Simulation summary

rhombohedral Ag₃TeS₃Cl (R3m, #160); PET-OMat-S+D3(BJ) (machine-learned potential); arithmetic mean of the Voigt and Reuss shear moduli 7.27 GPa; isotropic Young's modulus in the Voigt–Reuss–Hill (VRH) scheme 20.60 GPa; c11 68.02 GPa; c12 40.35 GPa; c13 30.55 GPa; c33 46.57 GPa